Calculated properties

PBEsol on HSE06 geometries predicts that a complex of As replacing N and F replacing N (As(N)–F(N)) in wurtzite gallium nitride (space group P63mc, hexagonal) (charge +1, spin 1/2, about C1 symmetry, nucleus: Ga with 3 N at 1.93 to 1.94 Å and 1 As at 2.31 Å, 3.69 Å from the atom with the most spin) (remark: this charge is never the stable one; the isotropic part lacks core polarization) has a gallium-69 contact hyperfine constant of 50.0 MHz and a Ga-69 dipolar hyperfine constant A_dip (A∥ = A_iso + 2A_dip) of 3.32 MHz.

PBEsol gives boron atoms randomly occupying aluminum lattice sites in nickel monoaluminide (space group Pm-3m, cubic) (concentration 12% on the aluminum sublattice, 6.1 per 100 sites overall) (remark: many defects may have changed form on relaxing) a smallest nearest-neighbour separation between boron atoms of 2.93 Å, a closest B···Al contact of 2.38 Å, a closest B···Ni contact of 1.90 Å, a smallest nearest-neighbour separation between aluminum atoms of 2.63 Å, a closest Al···Ni contact of 2.29 Å and a smallest nearest-neighbour separation between nickel atoms of 2.38 Å.

LAK on r²SCAN+rVV10 geometries predicts that Fe-doped 2H-MoS2 (P63/mmc) with 4.17% of Mo sites substituted (7.7×10²⁰ cm⁻³) (bulk layered crystal, periodic neutral dopants, undoped r2SCAN+rVV10 lattice, site symmetry mm2, no SOC) (remark: not checked against measurements; another form is close in energy, and other methods may prefer it) has a dopant-induced VB edge shift (host-core reference) of -0.016 eV, a remaining spectral weight at the top of the valence band of 72 %, a fraction of the valence band edge state on iron of 7.7 %, a valence band edge spin splitting (minority minus majority) of -0.041 eV, a shift of the conduction band minimum on doping, referenced to the host atomic cores of 0.006 eV and a spectral weight retained by the conduction band edge of 80 %.

rev-vdW-DF2 predicts that NH3 adsorbed on Mo(321) precovered with 2.4 (Cp) per nm² (1.67 nm² cell) (remark: this method missed its lab check on clean surfaces; the layer has a lower arrangement that the search missed) has an adsorbate binding energy (negative = attractive) of -0.68 eV.

rev-vdW-DF2 gives MoP(PF3)* on the Mo/N-terminated β-Mo2N(001) surface (remark: this method missed its lab check) an E_form using solid Mo and HF, PH3 and H2 gases as references of -3.78 eV.

HSE06 (relaxed in HSE06) gives H interstitial in amorphous In-W-O (In:W = 14:1) (remark: a learned potential made the glass; not checked against measurements; some of its traps are shallow in r2SCAN, and may ionise in a larger cell) a site-to-site standard deviation of the energy difference between the OH configuration with two adjacent trapped electrons and the hydride configuration (q = -1) of 0.37 eV.

rev-vdW-DF2 gives the band of the antisymmetric Cu-N stretch of N bonded to two C and two Cu (mixed with the skeletal bend at N bonded to two C and two Cu; one mode per cell) at the reacting site after the step SiMe3(NMe2) → SiMe3* + NMe2* on bare Cu(110) (1.1 nm² cell) (remark: not checked against measurements; the product may have lower forms) an IIR per cell (E ⊥ surface) of 0.0 km/mol.

HISS gives an O vacancy near the interface of amorphous Al2O3 on monolayer WSe2 (5.8 Å into the amorphous Al2O3 from interface 1, at a site bonded to 4 Al, Fermi level at the VBM of monolayer WSe2, against O2 molecules) (remark: one site in one model; not checked against measurements) an E^f (q = +1) of 5.37 eV and an E^f (q = 0) of 6.87 eV.

transition-state theory with Eckart tunneling on r²SCAN-D4//ωB97X-D3(BJ) gives the gas-phase protolysis MoCl4 + H2O2 → Mo(OOH)Cl3 + HCl (remark: the same calculation in ωB97M-V missed its lab check on rates) a log10 k at 100 °C (high-pressure limit, k in cm³ molecule⁻¹ s⁻¹) of -13.1, a log10 k at 200 °C (high-pressure limit, k in cm³ molecule⁻¹ s⁻¹) of -13.2, a log10 k at 300 °C (high-pressure limit, k in cm³ molecule⁻¹ s⁻¹) of -13.3 and a log10 k at 400 °C (high-pressure limit, k in cm³ molecule⁻¹ s⁻¹) of -13.3.

r2SCAN predicts that oxygen vacancy in amorphous Ga–Sn–O (Ga:Sn = 1:1) (remark: a learned potential made the glass; not checked against measurements) has a site-to-site standard deviation of the minimum single-hop vacancy migration barrier, q = +2 of 0.34 eV.

RPBE//rev-vdW-DF2 predicts that PH* → H* + P* on Co/Si-terminated CoSi2(110) has a forward barrier Ea,fwd, referenced to the adsorbed reactant of 0.24 eV.

r²SCAN+rVV10 predicts that one N2 molecule in amorphous Nb2O5 (at one cell's lowest site, centred 2.77 Å from the nearest atom of the undisturbed glass, closest contact N to Nb 2.60 Å, at rest) (remark: a learned potential made the glass) has a total Bader charge of the molecule of 0.00 e, a molecular bond length of 1.110 Å, a max. atomic displ. (host atoms) of 0.14 Å and an energy cost of deforming the glass of 0.08 eV.

PBEsol on HSE06 geometries gives a complex of Al replacing Si and a K interstitial defect (Al(Si)–K(i)) in alpha-quartz silica (space group P3221, trigonal) (charge +1, spin 1/2, about C1 symmetry, nucleus: Si with 4 O at 1.59 to 1.67 Å, 1.67 Å from the atom with the most spin) (remark: HSE06, which gave the structure, may spread the hole too far; the isotropic part lacks core polarization) a ²⁹Si isotropic hyperfine coupling constant of 17.7 MHz and an anisotropic HF interaction constant b for ²⁹Si (defined by A∥ = a + 2b) of -0.66 MHz.

PBEsol on r²SCAN geometries predicts that Re in solid solution in titanium monosilicide (space group Pnma, orthorhombic) (element-rich limits at μi = μi(pure element) or where a vacancy formation energy reaches zero, other compounds neglected) (remark: not checked against measurements) has an equilibrium Ea for interstitial diffusion from the ground-state site, Ti-rich of 5.20 eV and an equilibrium Ea for interstitial diffusion from the ground-state site, Si-rich of 6.08 eV.

r2SCAN predicts that an O atom (bonded to 3 In and 1 Ga; 3.41 Å from the defect) at an O vacancy (charge 0; the missing O was bonded to 3 In; nearest metals In at 1.7 Å, In at 2.0 Å, In at 2.2 Å, In at 3.2 Å and In at 3.3 Å) in amorphous ternary oxide containing indium and gallium in a mole ratio of 2 to 1 (remark: such values missed their lab check; a learned potential made the glass) has a ¹⁷O quadrupole coupling constant (C_Q) of 2.17 MHz and an EFG asymmetry parameter η of 0.38.

r²SCAN with half a core hole predicts that an O atom (neighbours Ga at 1.84 Å (which has 4 O), Ga at 1.87 Å (5 O), In at 2.19 Å (5 O)) in a-In–Ga–Zn–O with cation ratio In:Ga:Zn = 1:4:1 (pristine, quenched model 4, 1 eV broadening, energies calibrated against the measured ZnO peak) (remark: not checked against measurements; a learned potential made the glass) has an oxygen K-edge photoabsorption cross section at peak 1 of 4 of 0.97 Mb, an O K-edge absorption cross section at the 2nd of 4 peaks of 0.99 Mb, an O K-edge XAS peak height (absolute cross section, 3rd of 4 peaks) of 0.78 Mb and an absolute height of the 4th of 4 oxygen K-edge XAS peaks of 0.49 Mb.

PBEsol gives substitutional As on Si sites at the MoSi2(110)/TiN(111) interface (tetragonal MoSi2, N-terminated TiN) (Γ = 1/0.71 atoms/nm², 4:9 interface supercell, twisted by 0.1°, TiN lattice strained 0.9% and 0.6%) (remark: the same calculation in r2SCAN missed its lab check; an idealized interface, with no sites tried inside the TiN; the fracture surfaces are metastable) a Rice-Wang change in work of separation per solute atom, solute on the MoSi2 fracture surface (negative if embrittling) of -1.12 eV.

HSE06 + one-dimensional multiphonon theory gives Ba on Zr's site in monoclinic ZrO2 (space group P21/c) (net spin 1 μB at charge -1 and 0 μB at charge -2) (remark: one charge is never the lowest (negative U); the host also self-traps holes; from an extrapolated curve; near or past the s-wave limit, so it only shows fast capture; depends on where the coupling is taken; such values missed their lab check badly, and real capture can be far faster) a direct multiphonon hole capture cross-section at 300 K, charge state -2 of 7.2e-14 cm², a direct multiphonon hole capture cross-section at 150 K, charge state -2 of 1.3e-13 cm², a direct multiphonon hole capture cross-section at 450 K, charge state -2 of 5.1e-14 cm², a hole trapping coefficient at 300 K via direct multiphonon emission, trap charge state -2 prior to capture of 4.6e-07 cm³/s and an Ea(σp) near 300 K, q = -2 before capture of -0.02 eV.

TASK predicts that Ti on Hf's site near the interface of monoclinic HfO2(001) on amorphous SiO2 (0.8 Å into the monoclinic HfO2 from interface 2, at a site bonded to 7 O) (remark: one site in one model; shallow levels aren't counted) has a favored charge state at EF = EV of monoclinic HfO2 of 0.00 e and a stable charge state at EF = E_CBM of monoclinic HfO2 of -1 e.

r²SCAN-D4//ωB97X-D3(BJ) gives the gas-phase dissociative ionization e⁻ + Mo(CO)5(py) → Mo(CO)4(py)⁺ + CO + 2 e⁻ (py: pyridine) (remark: not checked against measurements) a 0 K thermochemical threshold energy of 8.94 eV.

r²SCAN on HSE06 geometries gives Ca on Al's site next to Sc on Al's site in wurtzite AlN (space group P63mc) (charge +1, spin 1, about Cs symmetry, nucleus: Al with 4 N at 1.85 to 1.91 Å, 1.91 Å from the atom with the most spin, mean of 2 alike) an aluminum-27 nuclear quadrupole coupling eQV_zz/h of 5.79 MHz and an atomic spin population (Voronoi partitioning) of -0.006 electrons.

G0W0@ωB97X-D3(BJ)//ωB97X-D3(BJ) predicts that gaseous BiOCl (name: chlorooxobismuth) has a vertical ionization energy from occupied level 1 (counted from the HOMO, degenerate levels as one) of 10.2 eV.

HSE06 on r²SCAN geometries gives an O atom (bonded to 1 Ga and 3 Zn; 3.25 Å from the defect) at an O vacancy holding one H (charge +1; as H on metal; the missing O was bonded to 4 Zn; nearest metals Zn at 1.8 Å, Zn at 1.9 Å, Zn at 2.6 Å, Zn at 2.7 Å and Zn at 3.1 Å) in amorphous ternary oxide containing gallium and zinc in a mole ratio of 1 to 5 (remark: such values missed their lab check; a learned potential made the glass; the sign means little, as η is near 1) a ¹⁷O quadrupole coupling constant (C_Q) of 2.97 MHz.

ωB97X-D3(BJ) gives the product complex of the gas-phase protolysis NiCp(NO) + HCOOH → Ni(HCOO)(NO) + CpH (in the singlet electronic state) (remark: spin-contaminated) a Ni–C distance (bond broken in the reaction) of 2.30 Å, a nickel-carbon bond order from Mayer analysis for the bond that the reaction breaks of 0.59, a H–O distance (bond broken in the reaction) of 2.57 Å, a hydrogen-oxygen bond order from Mayer analysis for the bond that the reaction breaks of 0.00, a Ni–O distance (bond formed in the reaction) of 2.07 Å and a Mayer bond order of the Ni–O bond formed in the reaction of 0.82.